Simulation summary

Within r2SCAN, Ni$_{7}$Co$_{3}$ (Amm2, #38) (under uniaxial strain of +2% in the [100] direction) is found to have a net magnetic moment μ of 1.05 Bohr magnetons per atom.
Within MACE-MPA-0 (machine-learned potential), CeNiCd (P-62m) (remark: without LO-TO splitting) is found to have a highest-frequency Γ mode without LO–TO splitting of 176 1/cm.
Within PBEsol, Ni$_{3}$CoPtFe$_{5}$ (P4mm, #99) is found to have a N(E) within ~0.2 eV of E$_{F}$ of 0.860 states/eV per atom, a near-E$_{F}$ spin polarization of -49.26 %, a largest on-site spin moment of 2.672 μB, a magneto-crystalline anisotropy energy per atom (positive values indicate an easy axis) of 0.323 meV/atom, a volumetric magnetocrystalline anisotropy K$_{mc}$ (positive for easy axis, negative for easy plane) of 4.540 MJ/m³ and an orbital part of the moment on the most strongly magnetic element of 0.059 μB.
PbZnSe2 (Pmc21) was studied in HSE06, where its E$_{onset}$ (α = 10 μm⁻¹) equals 3.046 eV, its reflectance at 589 nm equals 22.32 %, its n at 589 nm equals 2.791, its optical extinction coefficient at a wavelength of 589 nm equals 0.000, its n at 193 nm equals 1.761 and its optical extinction coefficient at a wavelength of 193 nm equals 1.854.
CoPd2Ni9 (I4/mmm) (I4/mmm order with 67% unlike pairs) was studied in EAM (force field), where its modulus of rigidity (Hill average) equals 68.71 GPa, its VRH-averaged elastic modulus E equals 181.6 GPa, its maximum phonon frequency at Γ (simulation cell) equals 304.1 1/cm, its ΔE vs. P4/mmm order equals 4.316 meV/atom, its Poisson's ratio from the Hill-averaged bulk and shear moduli equals 0.321 and its polycrystalline P-wave velocity equals 5.245 km/s.
Within SOGGA, NiSr$_{3}$N$_{2}$O (P4/mmm, #123) (remark: not the ground state) is found to have a net magnetic moment μ of 0.26 Bohr magnetons per atom.
Within r2SCAN, ZnFe$_{2}$RuC (P4/mmm, #123) (under uniaxial strain of +2.4% in the [001] direction) is found to have a N(E) within ~0.2 eV of E$_{F}$ of 0.671 states/eV per atom, a near-E$_{F}$ spin polarization of -42.10 % and a largest on-site spin moment of 2.365 μB.
Within mBEEF, PuGe$_{3}$ (Pm$\bar{3}$m, #221) (remark: not the ground state) is found to have a calculated VBM–CBM gap of 0.00 eV.